When MoPd7Rh (Fmm2) is calculated with GGA-PBEsol, the density of states within about 0.4 eV of the Fermi level is 0.975 states/eV per atom and the energy of mixing from MoPd8 and MoRh8 in the I4/mmm structure is 12.48 meV/atom. When Ti5In2N3 (R-3m) is calculated with GGA-PBEsol, the density of states within about 0.4 eV of the Fermi level is 0.516 states/eV per atom. When TiNb4TaC6 (P1) is calculated with r2SCAN+SOC, the density of states within about 0.4 eV of the Fermi level is 0.323 states/eV per atom. When Au_Ag in AgCu6 (I4/mmm) (substituted fraction x = 1/5) is calculated with r²SCAN, the density of states within about 0.4 eV of the Fermi level is 0.281 states/eV per atom. We ran GGA-PBEsol on H_i^0 in Sr3AlO (Pm-3m) (40 atoms/cell) and found that its density of states within about 0.4 eV of the Fermi level is 0.628 states/eV per atom. When Hf_Zr in ZrTa3C4 (Pmmm) (substituted fraction x = 1/4) is calculated with r2SCAN+SOC, the density of states within about 0.4 eV of the Fermi level is 0.305 states/eV per atom. We ran GGA-PBEsol on Zn_Au in Y6AuAg5 (P2/m) (substituted fraction x = 1/4) and found that its density of states within about 0.4 eV of the Fermi level is 0.775 states/eV per atom. We ran PBEsol+SOC on Cl_S (next to 2 Cu and 2 Fe) in CuFe2S3 (Pnma) (substituted fraction x = 1/12) (remark: doubtful: the run may have ended in a false, metastable or unconverged electronic or spin state) and found that its density of states within about 0.4 eV of the Fermi level is 0.716 states/eV per atom. We ran GGA-PBEsol on Al3N2As (P3m1) and found that its density of states within about 0.4 eV of the Fermi level is 0.162 states/eV per atom. We ran GGA-PBEsol on Nb_Ti in Ti2Rh6B (Fm-3m) (substituted fraction x = 1/8) and found that its density of states within about 0.4 eV of the Fermi level is 0.527 states/eV per atom. We ran GGA-PBEsol on P_O (site 3 of 3) in Hf3VO8 (C2/m) (substituted fraction x = 1/32) and found that its density of states within about 0.4 eV of the Fermi level is 0.257 states/eV per atom, its spin polarisation near the Fermi level is 87.40 %, its net spin moment of the cell is 3 μB and its largest spin moment on one atom is 0.869 μB. We ran GGA-PBEsol on N_i^0 in Ce5Fe2B6 (R-3m) (52 atoms/cell) and found that its density of states within about 0.4 eV of the Fermi level is 1.042 states/eV per atom. We ran r²SCAN on AgGa3Al (P63mc) (remark: doubtful) and found that its density of states within about 0.4 eV of the Fermi level is 0.309 states/eV per atom. We ran r²SCAN on Ni_Pt^0 in Fe2CoPt2Ni3 (P4mm) (32 atoms/cell) and found that its density of states within about 0.4 eV of the Fermi level is 0.632 states/eV per atom, its spin polarisation near the Fermi level is -51.47 %, its net spin moment of the cell is 44.79 μB and its largest spin moment on one atom is 3.310 μB. We ran GGA-PBEsol on Ru_Ge^0 in RuCo3Ge3Si (R3) (32 atoms/cell) and found that its density of states within about 0.4 eV of the Fermi level is 0.768 states/eV per atom, its net spin moment of the cell is 0.000 μB and its largest spin moment on one atom is 0.000 μB. When Ti2Pd3Te8Se2 (P3m1) is calculated with v2-sregTM, the density of states within about 0.4 eV of the Fermi level is 0.595 states/eV per atom.